First-principles data

r2SCAN meta-GGA gives an O atom (bonded to 3 In and 1 Zn; 3.84 Å from the defect) at interstitial H (charge -1; as H on metal; nearest metals In at 1.8 Å, In at 1.9 Å, In at 2.1 Å, Zn at 3.1 Å and In at 3.4 Å) in amorphous In-Zn oxide (In:Zn = 5:1) (remark: not checked against measurements; a learned potential made the glass; the structure isn't a minimum in HSE06; usually not the lowest form at this charge; without the cell's charged background, about 0.2 eV higher per unit of positive charge; with the core hole its sign may differ) an initial-state O 1s binding-energy shift (relative to its element's mean in the defect-free film) of 0.98 eV and an initial-state O 1s binding-energy shift (relative to the same atom without the defect) of 0.11 eV.

r2SCAN meta-GGA gives an O atom (bonded to 2 Ga and 1 Zn; 3.01 Å from the defect) at interstitial H (charge -1; as H on metal; nearest metals Zn at 1.6 Å, Ga at 1.7 Å, Ga at 3.1 Å, Zn at 3.2 Å and Zn at 3.4 Å) in non-crystalline Ga-Zn oxide of metal composition Ga:Zn = 1:5 (remark: not checked against measurements; a learned potential made the glass; usually not the lowest form at this charge; without the cell's charged background, about 0.2 eV higher per unit of positive charge; with the core hole its sign may differ) an initial-state O 1s binding-energy shift (relative to its element's mean in the defect-free film) of 0.16 eV and an initial-state O 1s binding-energy shift (relative to the same atom without the defect) of -0.12 eV.

r2SCAN meta-GGA predicts that an O atom (bonded to 2 Ga and 2 Zn; 2.82 Å from the defect) at an O vacancy (charge 0; the missing O was bonded to 2 Ga and 1 Zn; nearest metals Ga at 1.5 Å, Ga at 1.6 Å, Zn at 2.2 Å, Zn at 3.6 Å and Zn at 3.6 Å) in amorphous oxide with a metal composition of In:Ga:Zn = 1:4:1 (remark: not checked against measurements; a learned potential made the glass; with the core hole its sign may differ) has an initial-state O 1s binding-energy shift (relative to its element's mean in the defect-free film) of 0.38 eV and an initial-state O 1s binding-energy shift (relative to the same atom without the defect) of 0.31 eV.

r2SCAN meta-GGA gives an O atom (bonded to 3 In and 1 Ga; to 2 In and 1 Ga without the defect; 2.42 Å from the defect) at interstitial H (charge -1; as a hydroxyl; nearest metals Ga at 2.3 Å, Ga at 2.5 Å, In at 2.5 Å, Ga at 2.9 Å and In at 3.0 Å) in amorphous In-Ga oxide (In:Ga = 1:2) (remark: not checked against measurements; a learned potential made the glass; metals trap two of the electrons, and in HSE06 such forms are almost never as stable as charge +1; includes a lasting rearrangement of the glass; without the cell's charged background, about 0.2 eV higher per unit of positive charge; with the core hole its sign may differ) an initial-state O 1s binding-energy shift (relative to its element's mean in the defect-free film) of 0.07 eV and an initial-state O 1s binding-energy shift (relative to the same atom without the defect) of 0.36 eV.

r2SCAN meta-GGA gives an O atom (bonded to 1 Ga and 2 Zn; 3.83 Å from the defect) at an O vacancy (charge 0; the missing O was bonded to 1 Ga and 3 Zn; nearest metals Zn at 1.5 Å, Ga at 2.2 Å, Zn at 2.4 Å, Zn at 2.6 Å and Ga at 3.1 Å) in amorphous In-Ga-Zn oxide (In:Ga:Zn = 1:3:6) (remark: not checked against measurements; a learned potential made the glass; it may ionize in a larger cell; with the core hole its sign may differ) an initial-state O 1s binding-energy shift (relative to its element's mean in the defect-free film) of -0.24 eV and an initial-state O 1s binding-energy shift (relative to the same atom without the defect) of -0.28 eV.

r2SCAN meta-GGA gives an O atom (bonded to 3 In; to 4 In without the defect; 1.90 Å from the defect) at an O vacancy (charge +2; the missing O was bonded to 4 In; nearest metals In at 2.3 Å, In at 2.5 Å, In at 2.5 Å, In at 2.7 Å and In at 3.7 Å) in In2O3 (amorphous) (remark: not checked against measurements; a learned potential made the glass; without the cell's charged background, about 0.2 eV higher per unit of positive charge; with the core hole its sign may differ) an initial-state O 1s binding-energy shift (relative to its element's mean in the defect-free film) of 0.06 eV and an initial-state O 1s binding-energy shift (relative to the same atom without the defect) of -0.10 eV.

r2SCAN meta-GGA gives an O atom (bonded to 1 In and 2 Ga; 3.60 Å from the defect) at interstitial H (charge -1; as H on metal; nearest metals Ga at 1.7 Å, In at 1.8 Å, Ga at 2.3 Å, In at 2.8 Å and Ga at 3.6 Å) in non-crystalline In-Ga oxide of metal composition In:Ga = 1:5 (remark: not checked against measurements; a learned potential made the glass; usually not the lowest form at this charge; without the cell's charged background, about 0.2 eV higher per unit of positive charge; with the core hole its sign may differ) an initial-state O 1s binding-energy shift (relative to its element's mean in the defect-free film) of 0.06 eV and an initial-state O 1s binding-energy shift (relative to the same atom without the defect) of -0.09 eV.

r2SCAN meta-GGA gives an O atom (bonded to 3 In; 3.40 Å from the defect) at an O vacancy (charge +2; the missing O was bonded to 3 In and 1 Ga; nearest metals In at 2.3 Å, Ga at 2.4 Å, In at 2.6 Å, In at 2.8 Å and In at 3.8 Å) in non-crystalline In-Ga oxide of metal composition In:Ga = 1:1 (remark: not checked against measurements; a learned potential made the glass; without the cell's charged background, about 0.2 eV higher per unit of positive charge; with the core hole its sign may differ) an initial-state O 1s binding-energy shift (relative to its element's mean in the defect-free film) of 0.28 eV and an initial-state O 1s binding-energy shift (relative to the same atom without the defect) of 0.09 eV.

r2SCAN meta-GGA gives an O atom (bonded to 3 In and 1 Ga; 2.35 Å from the defect) at an O vacancy holding two H (charge +2; as one H on metal and a hydroxyl; the missing O was bonded to 1 In and 2 Ga; nearest metals Ga at 2.0 Å, Ga at 2.1 Å, In at 2.4 Å, In at 3.0 Å and Ga at 3.7 Å) in non-crystalline In-Ga oxide of metal composition In:Ga = 2:1 (remark: not checked against measurements; a learned potential made the glass; without the cell's charged background, about 0.2 eV higher per unit of positive charge; with the core hole its sign may differ) an initial-state O 1s binding-energy shift (relative to its element's mean in the defect-free film) of 0.51 eV and an initial-state O 1s binding-energy shift (relative to the same atom without the defect) of 0.56 eV.

r2SCAN meta-GGA gives an O atom (bonded to 1 Ga and 2 Zn; 3.84 Å from the defect) at interstitial H (charge -1; as H on metal; nearest metals Ga at 1.6 Å, Zn at 2.9 Å, Zn at 3.1 Å, Ga at 3.2 Å and Zn at 3.4 Å) in non-crystalline Ga-Zn oxide of metal composition Ga:Zn = 1:2 (remark: not checked against measurements; a learned potential made the glass; usually not the lowest form at this charge; without the cell's charged background, about 0.2 eV higher per unit of positive charge; with the core hole its sign may differ) an initial-state O 1s binding-energy shift (relative to its element's mean in the defect-free film) of -0.56 eV and an initial-state O 1s binding-energy shift (relative to the same atom without the defect) of -0.07 eV.

r2SCAN meta-GGA gives an O atom (bonded to 4 Zn; 3.50 Å from the defect) at interstitial H (charge -1; as a hydroxyl; nearest metals Zn at 2.6 Å, Ga at 2.6 Å, Zn at 2.7 Å, Zn at 2.8 Å and Ga at 2.9 Å) in non-crystalline Ga-Zn oxide of metal composition Ga:Zn = 1:1 (remark: not checked against measurements; a learned potential made the glass; metals trap two of the electrons; without the cell's charged background, about 0.2 eV higher per unit of positive charge; with the core hole its sign may differ) an initial-state O 1s binding-energy shift (relative to its element's mean in the defect-free film) of -0.22 eV and an initial-state O 1s binding-energy shift (relative to the same atom without the defect) of -0.36 eV.

r2SCAN meta-GGA predicts that an O atom (bonded to 2 Ga and 1 Zn; 3.73 Å from the defect) at an O vacancy (charge +2; the missing O was bonded to 3 Ga; nearest metals Ga at 2.5 Å, Ga at 3.3 Å, Zn at 3.3 Å, Zn at 3.4 Å and Ga at 3.5 Å) in non-crystalline Ga-Zn oxide of metal composition Ga:Zn = 2:1 (remark: not checked against measurements; a learned potential made the glass; includes a lasting rearrangement of the glass; without the cell's charged background, about 0.2 eV higher per unit of positive charge; with the core hole its sign may differ) has an initial-state O 1s binding-energy shift (relative to its element's mean in the defect-free film) of 0.32 eV and an initial-state O 1s binding-energy shift (relative to the same atom without the defect) of 0.17 eV.

r2SCAN meta-GGA gives an O atom (bonded to 2 In and 2 Zn; 3.02 Å from the defect) at an O vacancy with one H 4.6 Å away (charge -1; as H on metal; the missing O was bonded to 3 In and 1 Zn; the metals nearest to the vacant site are In at 1.7 Å, In at 2.3 Å, In at 2.5 Å, In at 2.5 Å and Zn at 3.5 Å) in non-crystalline In-Zn oxide of metal composition In:Zn = 1:1 (remark: not checked against measurements; a learned potential made the glass; it may ionize in a larger cell; metals trap two of the electrons, and in HSE06 such forms are almost never as stable as charge +1; without the cell's charged background, about 0.2 eV higher per unit of positive charge; with the core hole its sign may differ) an initial-state O 1s binding-energy shift (relative to its element's mean in the defect-free film) of 0.41 eV and an initial-state O 1s binding-energy shift (relative to the same atom without the defect) of 0.35 eV.

r2SCAN meta-GGA predicts that an O atom (bonded to 4 In; 3.55 Å from the defect) at an O vacancy with one H 4.2 Å away (charge -1; as H on metal; the missing O was bonded to 2 In and 1 Zn; the metals nearest to the vacant site are In at 1.6 Å, In at 1.8 Å, Zn at 2.2 Å, Zn at 2.6 Å and In at 3.4 Å) in InGaZnO4 in a low-density amorphous state at 5.24 g/cm³ (remark: not checked against measurements; a learned potential made the glass; metals trap two of the electrons, and in HSE06 such forms are almost never as stable as charge +1; without the cell's charged background, about 0.2 eV higher per unit of positive charge; with the core hole its sign may differ) has an initial-state O 1s binding-energy shift (relative to its element's mean in the defect-free film) of 0.32 eV and an initial-state O 1s binding-energy shift (relative to the same atom without the defect) of 0.08 eV.

r2SCAN meta-GGA predicts that an O atom (bonded to 1 In, 2 Ga and 1 Zn; to 1 In, 1 Ga and 1 Zn without the defect; 3.60 Å from the defect) at an O vacancy holding one H (charge +1; as H on metal; the missing O was bonded to 2 Ga and 2 Zn; nearest metals Zn at 1.7 Å, Ga at 1.9 Å, Ga at 2.3 Å, Zn at 2.4 Å and Ga at 3.4 Å) in amorphous oxide with a metal composition of In:Ga:Zn = 1:3:2 (remark: not checked against measurements; a learned potential made the glass; without the cell's charged background, about 0.2 eV higher per unit of positive charge; with the core hole its sign may differ) has an initial-state O 1s binding-energy shift (relative to its element's mean in the defect-free film) of 0.30 eV and an initial-state O 1s binding-energy shift (relative to the same atom without the defect) of 0.41 eV.

r2SCAN meta-GGA gives an O atom (bonded to 3 In and 1 Zn; 2.92 Å from the defect) at an O vacancy holding one H (charge -1; as H on metal; the missing O was bonded to 2 In and 2 Zn; nearest metals Zn at 1.9 Å, In at 1.9 Å, Zn at 2.4 Å, In at 2.6 Å and Zn at 3.0 Å) in non-crystalline In-Zn oxide of metal composition In:Zn = 1:2 (remark: not checked against measurements; a learned potential made the glass; it may ionize in a larger cell; metals trap two of the electrons, and in HSE06 such forms are almost never as stable as charge +1; without the cell's charged background, about 0.2 eV higher per unit of positive charge; with the core hole its sign may differ) an initial-state O 1s binding-energy shift (relative to its element's mean in the defect-free film) of -0.14 eV and an initial-state O 1s binding-energy shift (relative to the same atom without the defect) of -0.14 eV.